Calculated properties

r²SCAN run on Cu (copper) (Fm-3m, #225), pair of substitutional Zn and F atoms on the Cu sublattice, 108-site supercell, 4.33 Å apart, on lattice sites 4.37 Å apart, sharing 1 host neighbour finished: change in the relaxation volume on pairing = -0.1 Å³, largest displacement of a host atom = 0.07 Å, Bader charge of Zn = 0.28 e, shortest Zn-Cu distance = 2.52 Å, displacement of Zn off the lattice site = 0.01 Å, Bader charge of F = -0.75 e
r²SCAN run on NiAl (nickel monoaluminide) (Pm-3m, #221), pair of substitutional Ti on the Al site and off-centre substitutional O on the Ni site, CsCl type structure, 108-site supercell, 1.97 Å apart, on lattice sites 2.48 Å apart, sharing 3 host neighbours, O beside 3 Al and 1 Ni finished: change in the relaxation volume on pairing = -0.2 Å³, largest displacement of a host atom = 0.30 Å, Bader charge of Ti = 1.47 e, shortest Ti-Ni distance = 2.51 Å, displacement of Ti off the lattice site = 0.11 Å, Bader charge of O = -1.58 e
r²SCAN run on Ru (ruthenium) (P63/mmc, #194), Si_Ru + H_i defect complex, 96-site supercell, 4.46 Å apart, sharing 1 host neighbour, H beside 6 Ru finished: change in the relaxation volume on pairing = -0.1 Å³, largest displacement of a host atom = 0.05 Å, Bader charge of Si = 0.35 e, shortest Si-Ru distance = 2.60 Å, displacement of Si off the lattice site = 0.01 Å, Bader charge of H = -0.20 e
r²SCAN run on CuAl2 (copper dialuminide) (I4/mcm, #140), Mn_Cu + O_i defect complex, θ phase structure, 96-site supercell, 3.84 Å apart, sharing 1 host neighbour, O beside 4 Al finished: change in the relaxation volume on pairing = -0.4 Å³, largest displacement of a host atom = 0.23 Å, Bader charge of Mn = -1.87 e, shortest Mn-Cu distance = 2.41 Å, displacement of Mn off the lattice site = 0.02 Å, Bader charge of O = -1.83 e
r²SCAN run on NiSi (Pnma), Al-C pair (Al on Si's site and C off-centre on a vacant Ni site), MnP type structure, 96-site supercell, 2.17 Å apart, on lattice sites 2.36 Å apart, sharing 2 host neighbours, C beside 3 Si and 1 Ni finished: change in the relaxation volume on pairing = 0.5 Å³, largest displacement of a host atom = 0.59 Å, Bader charge of Al = 1.92 e, shortest Al-Ni distance = 2.33 Å, displacement of Al off the lattice site = 0.18 Å, Bader charge of C = -2.56 e
r²SCAN run on Rh (rhodium) (Fm-3m, #225), Al_Rh + N_i defect complex, 108-site supercell, 4.27 Å apart, sharing 1 host neighbour, N beside 6 Rh finished: change in the relaxation volume on pairing = -0.2 Å³, largest displacement of a host atom = 0.12 Å, Bader charge of Al = 2.08 e, shortest Al-Rh distance = 2.62 Å, displacement of Al off the lattice site = 0.02 Å, Bader charge of N = -0.88 e
r²SCAN run on Mo (molybdenum) (Im-3m, #229), W_Mo + O_i defect complex, 108-site supercell, 3.54 Å apart, sharing 2 host neighbours, O beside 6 Mo finished: change in the relaxation volume on pairing = 0.0 Å³, largest displacement of a host atom = 0.37 Å, Bader charge of W = -0.17 e, shortest W-Mo distance = 2.72 Å, displacement of W off the lattice site = 0.02 Å, Bader charge of O = -1.28 e